DFT results

tetragonal ZrSiO$_{4}$ (space group I4$_{1}$/amd, #141), Al substitutional on Si (Al$_{Si}$), with the pure elements as reservoirs
functional: r2SCAN with HSE06 band edges
remark: not checked against measurements
E$_{form}$ (E$_{F}$ at midgap): 0.64 eV
thermodynamically stable charge state at E$_{F}$ = E$_{VBM}$ + E$_{g}$/2: -1 e

wurtzite GaN (space group P63mc), Cd on Ga's site, with the pure elements as reservoirs
functional: r2SCAN with HSE06 band edges
remark: not checked against measurements
E$_{form}$ (E$_{F}$ at midgap): 3.30 eV
thermodynamically stable charge state at E$_{F}$ = E$_{VBM}$ + E$_{g}$/2: -1 e

baddeleyite (ZrO$_{2}$), B substitutional on O (B$_{O}$), on the 4e site with 3 Zr + 1 O neighbours at a mean 2.21 Å, with the pure elements as reservoirs
functional: hybrid DFT (HSE06)
remark: an unsure finite-size correction; not checked against measurements
E$_{form}$ (E$_{F}$ at midgap): 3.03 eV
thermodynamically stable charge state at E$_{F}$ = E$_{VBM}$ + E$_{g}$/2: 5 e
ΔE$_{f}$(q = +5) with the Fermi energy at the VBM: -10.14 eV

beta-Ga$_{2}$O$_{3}$ (space group C2/m, #12), Zn substitutional on Ga (Zn$_{Ga}$), on the 4i site with 4 O neighbours at a mean 1.85 Å, with the pure elements as reservoirs
functional: hybrid DFT (HSE06)
remark: a lower state may be missing; not checked against measurements
E$_{form}$ (E$_{F}$ at midgap): 2.48 eV
thermodynamically stable charge state at E$_{F}$ = E$_{VBM}$ + E$_{g}$/2: -1 e
ΔE$_{f}$(q = +1) with the Fermi energy at the VBM: 2.88 eV
ΔE$_{f}$(q = 0) with the Fermi energy at the VBM: 3.61 eV
ΔE$_{f}$(q = -1) with the Fermi energy at the VBM: 4.59 eV